DFT results

[r²SCAN+rVV10] amorphous Sb31As12Te57 (remark: a learned potential made the glass): mass density (ρ) = 5.747 g/cc, Young's modulus (Y) = 20.6 GPa, mean coordination number ⟨r⟩ = 2.63, average bond length d_avg = 2.828 angstrom, formation energy = 0.0345 eV/atom
[HSE] amorphous Si79Sc21 oxide (remark: a learned potential made the glass): computed band gap (tail states included) = 5.67 eV
[r²SCAN+rVV10] melt-quenched amorphous Zn0.62Sn0.3In0.08O1.34 (remark: a learned potential made the glass): mass density (ρ) = 6.142 g/cc, Young's modulus (Y) = 106 GPa, mean cation coordination number = 4.87, average bond length d_avg = 2.038 angstrom, formation energy = -1.65 eV/atom
[r²SCAN] melt-quenched amorphous As12Ge32Se28Te28 (remark: a learned potential made the glass): ε(0) = 15.0
[r²SCAN with HSE06's shift] melt-quenched amorphous SiOxNy (N/(N+O) = 0.49) (remark: a learned potential made the glass): computed E_g (Tauc) = 5.04 eV, index of refraction at 633 nm = 1.754
[r²SCAN+rVV10] melt-quenched amorphous Ta0.54Ge0.26Ti0.2O2.27 (remark: a learned potential made the glass): mass density (ρ) = 6.110 g/cc, Young's modulus (Y) = 85.3 GPa, mean cation coordination number = 5.27, average bond length d_avg = 1.904 angstrom, formation energy = -2.75 eV/atom
[r²SCAN+rVV10] amorphous Si93Ba7 oxynitride with 77% N (remark: a learned potential made the glass): mass density (ρ) = 3.183 g/cc, Young's modulus (Y) = 177 GPa, mean cation coordination number = 4.31, average bond length d_avg = 1.899 angstrom, formation energy = -1.48 eV/atom
[r²SCAN+rVV10] melt-quenched amorphous Sn0.69Mg0.21In0.1O1.74 (remark: a learned potential made the glass): mass density (ρ) = 6.111 g/cc, Young's modulus (Y) = 130 GPa, mean cation coordination number = 5.71, average bond length d_avg = 2.076 angstrom, formation energy = -1.94 eV/atom
[r²SCAN with HSE06's shift] melt-quenched amorphous Nb0.63Ti0.37O2.315 (remark: a learned potential made the glass): computed E_g (Tauc) = 4.11 eV, index of refraction at 633 nm = 2.257
[r²SCAN with HSE06's shift] melt-quenched amorphous In0.5Zn0.35Ga0.15O1.325 (remark: a learned potential made the glass): index of refraction at 633 nm = 2.110
[r²SCAN with HSE06's shift] melt-quenched amorphous S84Sb5Se11 (remark: a learned potential made the glass): index of refraction at 1550 nm = 2.205
[r²SCAN with HSE06's shift] melt-quenched amorphous Zr0.67Hf0.24La0.09OxNy (N/(N+O) = 0.23) (remark: a learned potential made the glass): computed E_g (Tauc) = 3.63 eV, index of refraction at 633 nm = 2.333
[r²SCAN+rVV10] melt-quenched amorphous Si0.8B0.11Al0.09OxNy (N/(N+O) = 0.41) (remark: a learned potential made the glass): mass density (ρ) = 2.607 g/cc, Young's modulus (Y) = 130 GPa, mean cation coordination number = 3.86, average bond length d_avg = 1.669 angstrom, formation energy = -2.05 eV/atom
[r²SCAN with HSE06's shift] melt-quenched amorphous Al0.38Hf0.36La0.26OxNy (N/(N+O) = 0.5) (remark: a learned potential made the glass): computed E_g (Tauc) = 3.60 eV, index of refraction at 633 nm = 2.247
[r²SCAN with HSE06's shift] melt-quenched amorphous As22Ge44Te34 (remark: a learned potential made the glass): index of refraction at 1550 nm = 4.884
[r²SCAN with HSE06's shift] melt-quenched amorphous Ge22In16Te62 (remark: a learned potential made the glass; this method failed a lab check: Tauc gap, between like materials): computed E_g (Tauc) = 0.598 eV